{"compound": "alpha-cristobalite SiO2(101) with 4.9 surface hydroxyls per nm² present as single silanols", "system": "aniline adsorbed, surface cell area 1.63 nm²", "method": "transition-state theory on HSE06-D3(BJ)//r²SCAN+rVV10", "remark": "not checked against measurements", "E_a(molecular desorption, 250 °C) in the Arrhenius rate law [eV]": 0.80, "lg(k_des/s⁻¹), molecular desorption, T = 150 °C": 7.8, "lg(k_des/s⁻¹), molecular desorption, T = 250 °C": 9.7, "lg(k_des/s⁻¹), molecular desorption, T = 350 °C": 10.9, "lg(k_des/s⁻¹), molecular desorption, T = 450 °C": 11.8}
{"compound": "non-crystalline Si3N4 with 4.3 surface NH2 and 4.3 surface NH per square nanometer", "system": "(cyclopentadienyl)tris(dimethylamido)zirconium adsorbed, surface cell area 1.16 nm²", "method": "transition-state theory on rev-vdW-DF2//r²SCAN+rVV10", "remark": "not checked against measurements; one patch of a glass that a learned potential made; the slab has a lower form", "E_a(molecular desorption, 250 °C) in the Arrhenius rate law [eV]": 0.86, "lg(k_des/s⁻¹), molecular desorption, T = 150 °C": 8.8, "lg(k_des/s⁻¹), molecular desorption, T = 250 °C": 10.8, "lg(k_des/s⁻¹), molecular desorption, T = 350 °C": 12.1, "lg(k_des/s⁻¹), molecular desorption, T = 450 °C": 13.0}
{"compound": "clean Ru(0001) surface", "system": "(1,3-cyclohexadiene)(p-cymene)ruthenium adsorbed on a full inhibitor layer of bis(dimethylamino)dimethylsilane (bound by SiMe2(NMe2)2 → SiC6H17N2* + ½ H2; 1.9 per nm²), less one molecule per cell,, surface cell area 1.57 nm²", "method": "transition-state theory on r²SCAN+rVV10", "remark": "not checked against measurements; it binds more strongly between the inhibitors; rates may be too high at low temperature; with estimated vibrations", "E_a(molecular desorption, 250 °C) in the Arrhenius rate law [eV]": 1.32, "log10 of the pre-exponential for desorption of the adsorbed molecule without reaction, in s⁻¹, at 250 °C": 18.9, "lg(k_des/s⁻¹), molecular desorption, T = 150 °C": 3.1, "lg(k_des/s⁻¹), molecular desorption, T = 250 °C": 6.2, "lg(k_des/s⁻¹), molecular desorption, T = 350 °C": 8.2}
{"compound": "amorphous Al2O3 with 7.2 OH per nm²", "system": "tetrakis(dimethylamido)molybdenum adsorbed, 1.11 nm² cell", "method": "transition-state theory on ωB97M-V//r²SCAN+rVV10", "remark": "not checked against measurements; a lower, reacted state exists; a structure isn't fully relaxed; one patch of a glass that a learned potential made; the slab has a lower form", "E_a(molecular desorption, 250 °C) in the Arrhenius rate law [eV]": 1.48, "lg(k_des/s⁻¹), molecular desorption, T = 150 °C": 4.3, "lg(k_des/s⁻¹), molecular desorption, T = 250 °C": 7.6, "lg(k_des/s⁻¹), molecular desorption, T = 350 °C": 9.9, "lg(k_des/s⁻¹), molecular desorption, T = 450 °C": 11.5}
{"compound": "bare W(110)", "system": "MoCl5 adsorbed on a full inhibitor layer of diethyl sulfide (bound by Et2S → C2H5S* + C2H5*; 2.7 per nm²), less one molecule per cell,, 1.48 nm² cell", "method": "transition-state theory on optB88-vdW//r²SCAN+rVV10", "remark": "not checked against measurements; the inhibitors move aside, over an unknown barrier; with estimated vibrations", "E_a(molecular desorption, 400 °C) in the Arrhenius rate law [eV]": 5.65, "lg(k_des/s⁻¹), molecular desorption, T = 250 °C": -36.8, "lg(k_des/s⁻¹), molecular desorption, T = 400 °C": -24.6, "lg(k_des/s⁻¹), molecular desorption, T = 550 °C": -16.9}
{"compound": "amorphous HfO2 with 6.7 OH per nm²", "system": "methoxo(methyl)bis(methylcyclopentadienyl)hafnium adsorbed on a full inhibitor layer of trimethoxy(propyl)silane (bound by Si(nPr)(OMe)3 + H* → SiC5H13O2* + CH4O; 2.5 per nm²), less one molecule per cell,, 1.19 nm² cell", "method": "transition-state theory on r²SCAN+rVV10", "remark": "not checked against measurements; one patch of a glass that a learned potential made; with estimated vibrations", "E_a(molecular desorption, 250 °C) in the Arrhenius rate law [eV]": 0.99, "log10 of the pre-exponential for desorption of the adsorbed molecule without reaction, in s⁻¹, at 250 °C": 18.8, "lg(k_des/s⁻¹), molecular desorption, T = 150 °C": 6.9, "lg(k_des/s⁻¹), molecular desorption, T = 250 °C": 9.2, "lg(k_des/s⁻¹), molecular desorption, T = 350 °C": 10.7}